First-principles data

## alpha-Al₂O₃, arsenic-on-aluminum substitution
DFT (r2SCAN) results
net atomic charge of As from Bader analysis, defect charge state +2: 2.90 e
net atomic charge of As from Bader analysis, defect charge state 0: 1.77 e
net atomic charge of As from Bader analysis, defect charge state -1: 1.20 e
net atomic charge of As from Bader analysis, defect charge state -2: 0.55 e
net atomic charge of As from Bader analysis, defect charge state -4: -0.83 e